[r²SCAN] HfZrIr2Co2Tl2 in P-4m2: incompressibility = 169 GPa
[PBEsol] VW in Pm-3m: incompressibility = 266 GPa
[HSE06] IrMn in P4/mmm: incompressibility = 179 GPa
[PBEsol] Ti2Al7 in Fmmm: incompressibility = 104 GPa
[r²SCAN] Rh2CoIn in I4/mmm (remark: doubtful: the cell isn't fully relaxed): incompressibility = 187 GPa
[MACE-MPA-0 (machine-learned potential)] LaFeIrGa2 in I-4m2 (remark: doubtful: it relaxed to a cell whose proportions differ from the given one's by over 8%): incompressibility = 85 GPa
[PET-MAD-S 1.6 (machine-learned potential)] C7Si5 in Pm: incompressibility = 221 GPa
[r2SCAN+rVV10] GeSe2 in P4_12_12: incompressibility = 25 GPa